DFT results

formula, system, method, remark, "O-Zn distance at the transition state (a bond that the reaction breaks, longest of 3) [Å]", transition-state imaginary frequency ν‡ (lower limit) [1/cm]
"hydroxylated wurtzite ZnO(0001), with 5.6 bridging OH per nm²", "etch step *Zn + *OH + HF(g) + NH3(g) → *Zn-F + H2O(g) + NH3(g) (HF turning OH into H2O, with NH3 as the proton's relay), 1.08 nm² cell", r2SCAN+rVV10, the polar slab has an unscreened field; the saddle covers only a later part of the step, 4.38, 227